DFT results

1. Sc5Ni2As (I4/mcm): DFT-r2SCAN ratio of absorption cross-section to particle volume for a small sphere suspended in water at wavelengths of 400 to 700 nm 18 μm²/μm³, ratio of absorption cross-section to particle volume for a small sphere suspended in water at wavelengths of 700 to 1350 nm 5.9 μm²/μm³
2. cubic UCeK2O6 (#225): DFT-r2SCAN ⟨V_Bader⟩(K) 18.8 Å3, ⟨V_Bader⟩(Ce) 15.7 Å3, ⟨V_Bader⟩(U) 14.1 Å3, ⟨V_Bader⟩(O) 15.7 Å3
3. hexagonal GaNiNb (#187): DFT-r2SCAN mean imaginary dielectric constant ε₂ due to interband transitions at wavelengths of 800 to 2500 nm 40
4. trigonal Rb3Sb2Br9 (#164): r²SCAN+rVV10 4p orbital population per Rb atom (occupied states) 6.0, DOS-weighted average of E − E_VBM over occupied Rb 4p states -10.77 eV, 5s orbital population per Sb atom (occupied states) 1.9, DOS-weighted average of E − E_VBM over occupied Sb 5s states -8.02 eV, 5p orbital population per Sb atom (occupied states) 2.2, 4p orbital population per Br atom (occupied states) 5.5
5. tetragonal GaFeIr2 (#123): DFT-r2SCAN size of the spin moment per iridium atom with spin-orbit interaction included 0.52 μ_B, size of the spin moment per iron atom with spin-orbit interaction included 3.37 μ_B, total ms (with SOC) 4.37 μB per formula unit
6. orthorhombic Al4IrRhSc2 (#38): DFT-r2SCAN average volume per atom 17.1 Å³/atom
7. cubic Cs2NaCmBr6 (#225): r²SCAN+rVV10 Cm magnetic moment 6.72 μ_B
8. La2PtAs (Cmcm): r²SCAN+rVV10 ratio of absorption cross-section to particle volume for a small sphere suspended in water at wavelengths of 400 to 700 nm 13 μm²/μm³, ratio of absorption cross-section to particle volume for a small sphere suspended in water at wavelengths of 700 to 1350 nm 6.9 μm²/μm³
9. tetragonal FeRb3Cl5 (#97): r²SCAN+U+rVV10 shifted to the HSE06 gap direct absorption onset at α = 1 μm⁻¹ 3.95 eV, calculated absorption onset relative to the band gap 0.27 eV, direct absorption onset at α = 10 μm⁻¹ 5.79 eV, direct-transition absorption coefficient α(589 nm) 0.00 per μm, maximum theoretical PV efficiency for a 0.5-micrometer-thick absorber (direct absorption only) 0.0 %
10. Y2Cu3GaGe4 (P-4m2): DFT-r2SCAN D_calc 6.98 g/cm³
11. triclinic C4H6O2S4 (#2): r²SCAN+rVV10 electron DOS mass mde 4.4 m0, effective density of states at the conduction band edge at 300 K 2.3e+20 cm^-3, energy separation to the next conduction band 0.03 eV, hole eff. mass 2.9 m0, density-of-states mass md* for holes 4.0 m0, effective density of states for holes at T = 300 K 2e+20 cm^-3
12. KV2Br6 (C2/m): r²SCAN+U+rVV10 G 9.4 GPa, Young modulus 24.3 GPa, ν 0.30, D_calc 3.76 g/cm³, bulk modulus of elasticity 17.0 GPa, Ranganathan–Ostoja-Starzewski anisotropy index 2.2